Calculations on HfPd12In3 (P4/mmm) with r2SCAN yield an average Hf Bader charge of 1.87 e, an average Pd Bader charge of -0.36 e and an average In Bader charge of 0.84 e. With r2SCAN, we obtain for Zn₃Pt₄Mg₂ (C2/m) an average Mg Bader charge of 1.63 e, an average Pt Bader charge of -1.12 e and an average Zn Bader charge of 0.41 e. With r2SCAN, we obtain for perovskite RuPrO₃ an average Pr Bader charge of 2.21 e, an average Ru Bader charge of 1.45 e and an average O Bader charge of -1.22 e. With r2SCAN+rVV10, we obtain for C₃₀H₂₀Co₂N₆O₈ (P1̄) an average Co Bader charge of 1.44 e, an average C Bader charge of 0.44 e, an average O Bader charge of -1.26 e, an average N Bader charge of -1.30 e and an average H Bader charge of 0.08 e. With r2SCAN, we obtain for Al₃Mn₄Zr₂C₃ (C2/c) an average Zr Bader charge of 1.65 e, an average Mn Bader charge of 0.38 e, an average Al Bader charge of -0.03 e and an average C Bader charge of -1.58 e. With r2SCAN+rVV10, we obtain for Sr₂AgTlI₆ (R3) an average Tl Bader charge of 0.56 e, an average Ag Bader charge of 0.42 e, an average Sr Bader charge of 1.55 e and an average I Bader charge of -0.68 e. Calculations on Pt₄Y₃Si₆ (P2₁/m) with r2SCAN yield an average Y Bader charge of 1.76 e, an average Pt Bader charge of -2.17 e and an average Si Bader charge of 0.57 e. Calculations on Pd₄Sb (I4/m) with r2SCAN yield an average Pd Bader charge of -0.16 e and an average Sb Bader charge of 0.64 e. With r2SCAN, we obtain for Co2AlSi2 (P-3m1) an average Co Bader charge of -1.35 e, an average Al Bader charge of 2.16 e and an average Si Bader charge of 0.27 e. With r2SCAN, we obtain for Cu₅Si₂Se₇ (C2) an average Cu Bader charge of 0.45 e, an average Si Bader charge of 2.01 e and an average Se Bader charge of -0.89 e. With r2SCAN, we obtain for Ga₃FeTa₂ (P6₃/mmc) an average Ta Bader charge of 0.70 e, an average Fe Bader charge of -0.32 e and an average Ga Bader charge of -0.36 e. With r2SCAN, we obtain for Ga₆PdGe₂ (P6̄2m) an average Pd Bader charge of -0.94 e, an average Ga Bader charge of 0.32 e and an average Ge Bader charge of -0.49 e. Calculations on SrB₁₂H₁₂ (P31c) with r2SCAN yield an average Sr Bader charge of 1.65 e, an average B Bader charge of 0.50 e and an average H Bader charge of -0.64 e. With r2SCAN, we obtain for Au₅CuMn (P4/mmm) an average Mn Bader charge of 1.11 e, an average Cu Bader charge of 0.36 e and an average Au Bader charge of -0.29 e. With r2SCAN+U, we obtain for WCoLaNaO₆ (P2₁) an average Na Bader charge of 0.90 e, an average La Bader charge of 2.17 e, an average Co Bader charge of 1.45 e, an average W Bader charge of 3.15 e and an average O Bader charge of -1.28 e. With r2SCAN, we obtain for In (Cmcm) an average In Bader charge of 0.00 e.